DFT results

[PBEsol] ordered ZnS₀.₅Te₀.₅ in R3m: bulk modulus K = 60 GPa
[PBE+SOC] 2H-InCuO₂, at 3 gigapascals (remark: doubtful): direction-averaged hole mass mh (harmonic mean) = 2.969 m_0